{"compound": "Mg3ZnSi2O8", "space_group": "Pmc21", "method": "rigid-ion Morse (force field)", "lowest optical phonon frequency at Γ (imaginary shown as negative) [1/cm]": 48.20}